Computed values

According to r²SCAN+rVV10, Sn single atom + V_S(top) + V_S(bottom), nearest pair, in free-standing 1T-TiS$_2$ monolayer (activated state for permeation through the membrane) has a perpendicular distance from the mid-plane of the sheet of 0.99 Å, a Sn Bader charge of 0.37 e, a Hirshfeld moment on Sn of 0.01 μ_B, a net magnetic moment (spin) of 2 μ_B, a shortest tin–sulfur distance of 2.64 Å and a shortest tin–titanium distance of 2.83 Å.
At the r²SCAN+rVV10 level, single ruthenium atom on free-standing graphene with a triple vacancy (relaxed adsorption geometry) (remark: this method missed its lab check) shows a perpendicular distance from the mid-plane of the sheet of 0.36 Å.
According to r²SCAN+rVV10, one Mo atom on free-standing monolayer 1H-MoS2 with two S vacancies, one in each face and as close as they can be, at 2% biaxial tension (where it lands) (remark: this method missed its lab check) has a perpendicular distance from the mid-plane of the sheet of 1.43 Å.
At the r²SCAN+rVV10 level, one Co atom on free-standing intact monolayer h-BN under 4% biaxial tension (activated state for permeation through the membrane) shows a perpendicular distance from the mid-plane of the sheet of 0.37 Å, a Co Bader charge of 0.35 e, a Hirshfeld moment on Co of 1.01 μ_B, a net magnetic moment (spin) of 1 μ_B, a shortest cobalt–boron distance of 1.78 Å and a shortest cobalt–nitrogen distance of 1.81 Å.
At the r²SCAN+rVV10 level, a free-standing graphene sheet with one Ne atom on it and a V$_6$ pore (one missing hexagon) whose 6 edge atoms are replaced by N (transition-state structure for through-plane transport) shows a perpendicular distance to the sheet mid-plane of 0.00 Å, a lateral distance d$_{lat}$ to the centre of the defect of 0.00 Å, a Bader charge q on the Ne atom of -0.03 e, a minimum Ne(guest)–N(sheet) distance of 2.84 Å, a guest-induced pore widening (mean lateral shift of the nearest atoms away from the guest) of 0.00 Å and a max. atomic displacement (sheet) of 0.01 Å.
At the r²SCAN+rVV10 level, one He atom on free-standing monolayer h-BN with a four-atom hole (one N and its three neighbours) whose 6 rim atoms each carry one H (in its physisorption well) shows a perpendicular distance to the sheet mid-plane of 2.29 Å, a lateral distance d$_{lat}$ to the centre of the defect of 0.93 Å, a Bader charge q on the He atom of -0.01 e, a minimum He(guest)–H(sheet) distance of 2.56 Å, a minimum He(guest)–N(sheet) distance of 3.33 Å and a max. atomic displacement (sheet) of 0.02 Å.
At the rev-vdW-DF2 level, one Bi atom on suspended single-layer 1H-NbS$_2$ with two vertically aligned S vacancies, one per face (relaxed adsorption geometry) (remark: the same calculation in r2SCAN+rVV10 missed its lab check) shows a perpendicular distance from the mid-plane of the sheet of 2.44 Å.
At the r²SCAN+rVV10 level, a single K adatom on freestanding graphene with a six-atom vacancy where one complete ring is removed (relaxed adsorption geometry) (remark: this method missed its lab check) shows a perpendicular distance from the mid-plane of the sheet of 0.99 Å.
According to r²SCAN+rVV10, one Fe atom on free-standing graphene with a divacancy whose 4 rim atoms are replaced by O (where it lands) (remark: this method missed its lab check) has a perpendicular distance from the mid-plane of the sheet of 0.63 Å.
According to r²SCAN+rVV10, single Au adatom on a free-standing pristine InSe monolayer (relaxed adsorption geometry) (remark: this method missed its lab check) has a perpendicular distance from the mid-plane of the sheet of 4.30 Å.
At the r²SCAN+rVV10 level, one Cu atom on free-standing graphene with a trivacancy (where it lands) (remark: this method missed its lab check) shows a perpendicular distance from the mid-plane of the sheet of 0.00 Å.
At the r²SCAN+rVV10 level, one Al atom on free-standing graphene with a six-atom hole (one ring) whose 6 rim atoms each carry one F (where it lands) (remark: this method missed its lab check) shows a perpendicular distance from the mid-plane of the sheet of 2.06 Å.